| formula | symmetry | case | method | result |
|---|---|---|---|---|
| bismuth oxytelluride (Bi2O2Te) | I4/mmm | +2% uniaxial strain along [001] | WC | density of states within about 0.2 eV of the Fermi level 0.077 states/eV per atom |
| MnGa intermetallic | P2_13 | - | DFT (r2SCAN) | density of states within about 0.2 eV of the Fermi level 0.554 states/eV per atom; spin polarisation near the Fermi level -69.19 %; largest spin moment on one atom 3.396 μB |
| Ti2AgAl3 intermetallic | Cmmm | - | DFT (r2SCAN) | density of states within about 0.2 eV of the Fermi level 0.452 states/eV per atom |
| La2PtAl3 intermetallic | R-3m | at 1 GPa | DFT (r2SCAN) | density of states within about 0.2 eV of the Fermi level 0.492 states/eV per atom |
| hafnium titanium boride HfTi2B6 | P6/mmm | on the lattice of HfZr2B6 | OFR2 | density of states within about 0.2 eV of the Fermi level 0.150 states/eV per atom |
| TiAg3 | P63/mmc | +1% biaxial strain in the (0001) plane | DFT (r2SCAN) | density of states within about 0.2 eV of the Fermi level 0.717 states/eV per atom; spin polarisation near the Fermi level 35.96 %; largest spin moment on one atom 1.251 μB |
| TiAg | Pmma | +1.2% biaxial strain in the (010) plane | LDA+SOC | density of states within about 0.2 eV of the Fermi level 1.493 states/eV per atom; largest spin moment on one atom 0.261 μB; largest orbital moment on one atom, in size 0.003 μB |
| MgPd5 intermetallic | Cmmm | -1.2% biaxial strain in the (001) plane | AM05 | density of states within about 0.2 eV of the Fermi level 1.000 states/eV per atom; energy relative to the unstrained cell 1.948 meV/atom; mean in-plane stress, positive in tension -2.073 GPa |
| ruthenium aluminide (RuAl) | Cmme | - | hybrid DFT (HSE06) | density of states within about 0.2 eV of the Fermi level 0.517 states/eV per atom |
| TiNi2 intermetallic | Fd-3m | -0.8% uniaxial strain along [001] | WC | density of states within about 0.2 eV of the Fermi level 1.334 states/eV per atom |
| palladium tin selenide Pd5SnSe2 | I4/mmm | -3% biaxial strain in the (001) plane | GAM | density of states within about 0.2 eV of the Fermi level 0.341 states/eV per atom |
| ZnGePAs | R3m | at 2 GPa | optB86b-vdW | density of states within about 0.2 eV of the Fermi level 0.074 states/eV per atom |
| MgTiAuCu intermetallic | F-43m | - | TM | density of states within about 0.2 eV of the Fermi level 0.558 states/eV per atom; mean Fermi velocity 3.700 10⁵ m/s |
| Mo2WB2 | P4/mbm | - | vdW-DF-cx | density of states within about 0.2 eV of the Fermi level 0.476 states/eV per atom |
| YbNi4Cd intermetallic | F-43m | -1% biaxial strain in the (111) plane | DFT (PBEsol) | density of states within about 0.2 eV of the Fermi level 2.766 states/eV per atom; energy relative to the unstrained cell 2.403 meV/atom; mean in-plane stress, positive in tension -2.942 GPa |
| Mo2InC | R3m | - | DFT (PBEsol) | density of states within about 0.2 eV of the Fermi level 0.580 states/eV per atom; mean Fermi velocity 4.449 10⁵ m/s; shear modulus (Hill average) 100.4 GPa; Young's modulus (Hill average) 256.0 GPa; elastic constant C11 318.5 GPa; elastic constant C12 105.7 GPa |
| Ti5Ru4Al intermetallic | P4/mmm | - | SCAN+rVV10 | density of states within about 0.2 eV of the Fermi level 0.486 states/eV per atom |
| HfSSe | C2/m | on the lattice of PtSSe | DFT (LDA) | density of states within about 0.2 eV of the Fermi level 0.083 states/eV per atom |
| W4Rh intermetallic | R-3m | on the lattice of Nb4Rh | DFT (r2SCAN) | density of states within about 0.2 eV of the Fermi level 1.198 states/eV per atom; Drude plasma energy (mean over directions) 4.780 eV; Drude plasma energy (in the basal plane) 4.540 eV; resistivity times mean free path, ρλ (mean over directions) 8.483 10⁻¹⁶ Ω m²; resistivity times mean free path, ρλ (in the basal plane) 9.055 10⁻¹⁶ Ω m²; resistivity times mean free path, ρλ (along c) 7.533 10⁻¹⁶ Ω m² |
| CoPt3Al4 | R3 | - | DFT (LDA) | density of states within about 0.2 eV of the Fermi level 0.605 states/eV per atom |
| CrNiIrPt intermetallic | Pmmm | - | DFT (PBEsol) | density of states within about 0.2 eV of the Fermi level 1.317 states/eV per atom; mean Fermi velocity 2.512 10⁵ m/s; spin polarisation near the Fermi level 49.88 %; shear modulus (Hill average) 140.3 GPa; Young's modulus (Hill average) 359.1 GPa; largest spin moment on one atom 2.099 μB |
| Nb2Ru intermetallic | P-3m1 | - | DFT (r2SCAN) | density of states within about 0.2 eV of the Fermi level 0.425 states/eV per atom |
| La2PdZnAs2O2 | P-4m2 | +1.6% uniaxial strain along [100], other dimensions held | DFT (PBEsol) | density of states within about 0.2 eV of the Fermi level 0.446 states/eV per atom; energy relative to the unstrained cell 2.138 meV/atom; uniaxial stress, positive in tension 2.415 GPa |
| Si3CSn2 | Imm2 | +1.5% biaxial strain in the (100) plane | SCAN | density of states within about 0.2 eV of the Fermi level 0.160 states/eV per atom |